First-principles data

a-InGaZnO₄ (low density, 4.75 g/cc), O atom (bonded to 1 In, 1 Ga and 1 Zn at 1.89 to 2.04 Å), pristine, quenched model 7 / HSE06 on r2SCAN geometries (remark: such values missed their lab check; a learned potential made the glass; the sign means little, as η is near 1) / quadrupole coupling C_Q of ¹⁷O: -4.11 MHz